First-principles data

[DFT-r2SCAN] orthorhombic ordered Cd₀.₂₅Hg₀.₇₅S₀.₂₅Te₀.₇₅ (space group Amm2), +1.6% (001) biaxial strain: longest distance from S to its first shell of neighbours = 2.653 Å, strain normal to the (001) plane = -2.381 %
[DFT-r2SCAN] monoclinic Hf₂ZrS₆ (space group Cm), +2% uniaxial deformation along [100]: longest distance from S to its first shell of neighbours = 2.655 Å, mean transverse strain = -0.881 %
[DFT-HSE06] orthorhombic CsPSSe₂ (space group Immm): longest distance from S to its first shell of neighbours = 2.141 Å
[DFT-PBEsol] Ba2Cu3S5 (space group Cmmm): longest distance from S to its first shell of neighbours = 2.375 Å
[DFT-HSE06] orthorhombic Cs₃TaS₂Se₂ (space group Fmm2), -2% (001) biaxial strain: longest distance from S to its first shell of neighbours = 2.251 Å, strain normal to the (001) plane = 1.216 %
[HSE06+D3] monoclinic ordered Hf₀.₅Zr₀.₅SSe (space group Cm), +1% uniaxial deformation along [010]: longest distance from S to its first shell of neighbours = 2.560 Å, mean transverse strain = -0.158 %
[DFT-r2SCAN] orthorhombic InS (space group Pnnm), -1.6% (001) biaxial strain: longest distance from S to its first shell of neighbours = 2.560 Å, strain normal to the (001) plane = 0.610 %
[DFT-r2SCAN] monoclinic RbHS (space group P2₁/m), -0.75% (010) biaxial strain: longest distance from S to its first shell of neighbours = 1.344 Å
[DFT-HSE06] orthorhombic BaLaAgS₃ (space group Cmcm), -3% uniaxial deformation along [001]: longest distance from S to its first shell of neighbours = 3.135 Å, mean transverse strain = 0.729 %
[DFT-PBEsol] monoclinic Ba₂YAg₅S₆ (space group C2/m), +1% (010) biaxial strain: longest distance from S to its first shell of neighbours = 3.245 Å, strain normal to the (010) plane = -0.817 %
[DFT-r2SCAN] orthorhombic TlInS (space group Cmcm), -1.6% (001) biaxial strain: longest distance from S to its first shell of neighbours = 2.584 Å, strain normal to the (001) plane = 0.151 %
[DFT-r2SCAN] BaCu2GeS3Se (space group P1), -1% biaxial strain in the (100) plane: longest distance from S to its first shell of neighbours = 2.564 Å, strain normal to the (100) plane = 0.876 %